First-principles data

## rhombohedral Bi4Pd4TeSe3 (R3)
DFT (PBEsol) results
ΔEf: -0.38 eV/atom

## monoclinic Nb3Ta2Te4 (Cm)
DFT-LDA results
remark: doubtful: it includes the strain energy of another functional's geometry
ΔEf: -0.32 eV/atom

## tetragonal Ag2Au2La (I4/mmm)
SevenNet-0 (machine-learned potential) results
ΔEf: -0.46 eV/atom

## trigonal CoNbTe2 (P3m1), 2D sheet, 1-layer
r²SCAN+D3(BJ) results
ΔEf: -0.35 eV/atom

## tetragonal GaCuHf4 (P4/mcc)
BEEF-vdW results
remark: doubtful: it includes the strain energy of another functional's geometry
ΔEf: -0.21 eV/atom

## orthorhombic Bi4S3Se3 (Pmc2_1)
PET-OMAD-S (machine-learned potential) results
ΔEf: -0.38 eV/atom

## trigonal La6Sb2AsBr6 (P-31m)
rev-vdW-DF2 results
ΔEf: -1.84 eV/atom

## CuAu3 (P63/mmc)
r2SCAN meta-GGA results
ΔEf: -0.02 eV/atom
experimental value: CuAu3 (phase not stated): formation enthalpy -16.1 kJ/mol, or -0.0417 eV/atom (298 K)

## Ni5In3Sn2 (Cmcm)
PET-OMat-S (machine-learned potential) results
ΔEf: -0.20 eV/atom

## Ni8InSn2 (Immm)
PET-OMat-S (machine-learned potential) results
ΔEf: -0.09 eV/atom

## WPt3 (P63/mmc)
DFT-LDA results
remark: doubtful: it includes the strain energy of another functional's geometry
ΔEf: -0.24 eV/atom

## tetragonal Cu4HfY (P4/mmm)
PET-OMAD-S (machine-learned potential) results
ΔEf: -0.15 eV/atom

## hexagonal SnPtY (P-62m)
r2SCAN meta-GGA results
ΔEf: -1.20 eV/atom

## Nb2Se8ICl (P1)
rev-vdW-DF2 results
ΔEf: -0.58 eV/atom

## cubic Ta4Ba3O12 (Im-3m)
rMS-RPBEl results
remark: doubtful: it includes the strain energy of another functional's geometry
ΔEf: -2.75 eV/atom

## orthorhombic HgCu2GeTe2S2 (Fmm2)
PET-OMat-S (machine-learned potential) results
ΔEf: -0.17 eV/atom

## MgLaYAl (F-43m)
r2SCAN meta-GGA results
ΔEf: -0.31 eV/atom

## monoclinic Al3B5N5P3 (Cm), 2D sheet, 1-layer
optB88-vdW results
remark: doubtful: it includes the strain energy of another functional's geometry
ΔEf: -0.75 eV/atom

## orthorhombic Sr10TeSSe8 (Cmmm)
MACE-MPA-0 (machine-learned potential) results
ΔEf: -2.04 eV/atom

## orthorhombic Nb2SrO6 (Pbam)
r2SCAN meta-GGA results
ΔEf: -3.17 eV/atom

## monoclinic Mo2V2S4Te3Se (Pm)
r²SCAN+D3(BJ) results
remark: doubtful: it includes the strain energy of another functional's geometry
ΔEf: -0.72 eV/atom

## monoclinic Ta2Zn3O8 (C2/c)
MACE-MPA-0+D3(BJ) (machine-learned potential) results
ΔEf: -2.36 eV/atom

## LiAlS2 (I-42d)
SCAN+rVV10 results
ΔEf: -1.54 eV/atom

## monoclinic In2Co2YLa3 (Cm)
PET-OMat-S (machine-learned potential) results
ΔEf: -0.30 eV/atom

## tetragonal AgMgRbTe2 (I-4m2)
DFT-LDA results
remark: doubtful: it includes the strain energy of another functional's geometry
ΔEf: -0.74 eV/atom

## monoclinic Ti3Hf2Si4 (P2_1/c)
r²SCAN+SOC results
remark: doubtful: it includes the strain energy of another functional's geometry
ΔEf: -0.92 eV/atom

## orthorhombic Cu3SbS4 (Pmn2_1)
r2SCAN meta-GGA results
remark: doubtful: it includes the strain energy of another functional's geometry
ΔEf: -0.31 eV/atom
experimental value: Cu3SbS4 (I-42m): formation enthalpy -200 kJ/mol (298 K, EMF)

## rhombohedral Ge7Si6C3 (R3m)
PET-OMAD-S (machine-learned potential) results
ΔEf: 0.37 eV/atom

## cubic CdZnCu4O8 (F-43m)
DFT (PBEsol) results
ΔEf: -0.67 eV/atom

## Fr2NiH3F (Fmm2)
DFT (PBEsol) results
ΔEf: -0.70 eV/atom

## monoclinic HgSn2PbTe4 (P2/m)
SCAN results
remark: doubtful: it includes the strain energy of another functional's geometry
ΔEf: -0.20 eV/atom

## monoclinic Co16NbTi (C2/m)
r2SCAN meta-GGA results
remark: doubtful
ΔEf: -0.02 eV/atom